Simulation summary

1. Ba2HfO6Zr (P4/mmm), (110)-plane biaxial strain: -0.8%: PET-MAD-S 1.6 (machine-learned potential) volume 15 Å³/atom
2. CoFeMnNi (Pmmm): PBE DOS near EF (about ±0.2 eV) 0.943 states/eV per atom, DOS spin polarization near EF -60.84 %, maximum local spin moment 3.178 μ_B
3. Re3V (Cmmm): PET-OMat-S (machine-learned potential) lowest optical phonon frequency at Γ (imaginary shown as negative) -74.21 cm^-1
4. C2Ca3Sn2Zr3 (P-4m2): PBEsol volume 21 Å³/atom
5. CoNi2Si6 (P-3m1), -0.5% biaxial strain in the (0001) plane: LDA calculated band gap 0.0 eV
6. CuGaO8W2 (P2), under uniaxial strain of -2.4% in the [001] direction: PET-MAD-S 1.6 (machine-learned potential) E_strain 4.038 meV/atom, uniaxial tensile stress (negative in compression) -4.976 GPa
7. Hf3O16Ti2Zr3 (C2), (010)-plane biaxial strain: -1%: PBE calculated band gap 3.4 eV
8. Al3C5Hf3 (P6_3/mmc): r2SCAN density 8.636 g/cm3, mean nearest-neighbor separation 2.123 Å, unit-cell edge length a 3.314 Å, c 27.35 Å, avg. NN distance at the Hf site (6 neighbors) 2.359 Å